[r²SCAN+U+rVV10] Rb2MnBr4 (I4/mmm): density ρ = 3.81 g/cm^3, formation energy with respect to competing phases = 10 meV/atom
[r²SCAN+U] Ba2SmMoO6 (C2/m): ΔHf = -3.03 eV per atom
[DFT (r2SCAN)] CeCoGe2 (Cmcm): net spin moment = 0.00 μB per atom
[r²SCAN+U] Mn2V4O13 (P-1): V/N = 18.7 Å3/atom